DFT results

Crystal; Symmetry; Functional; Plasma frequency ω_p [eV]; Root-mean-square Fermi velocity [×10⁵ m/s]; ρ_0 × λ [×10⁻¹⁶ Ω m²]; Minimum unscreened plasma frequency [eV]; ω_p,max [eV]; ρ_0λ along the best axis [×10⁻¹⁶ Ω m²]
Al3IrHf2; P6_3/mmc; r2SCAN; 3.42; 3.85; 18.3; 2.28; 4.96; 9.16
Zr3Ag2Al7; R-3m; r2SCAN; 2.94; 4.35; 27.0; 2.75; 3.03; 24.7
PtCr3V4; P4/mmm; r2SCAN; 3.17; 2.84; 16.5; 3.12; 3.28; 15.6
CaMg4Zn; Pmma; r2SCAN; 4.83; 7.08; 15.7; 3.58; 5.68; 11.8
Ga2Zr5C3; R-3m; r2SCAN; 3.68; 5.67; 21.1; 1.60; 4.36; 15.2
GaRhNiNb; I-4m2; r2SCAN; 1.81; 3.22; 52.8; 1.47; 2.34; 33.8
TmRe2; P63/mmc; r2SCAN; 4.08; 4.12; 13.3; 3.97; 4.28; 11.6
Al4Ga5; I4/mmm; r2SCAN; 10.89; 14.3; 6.23; 10.85; 10.91; 6.16
Ir2PdAl3; P4/mmm; r2SCAN; 5.30; 9.45; 17.4; 4.76; 6.25; 13.7
RuNi3La4Si4; P-4m2; r2SCAN; 2.29; 2.63; 27.1; 1.76; 2.51; 22.0
Ti2In; I4/mmm; r2SCAN; 3.49; 3.68; 16.5; 2.19; 3.98; 12.7
Sc6In5Ga; Cmmm; r2SCAN; 3.75; 4.57; 17.9; 3.67; 3.87; 16.7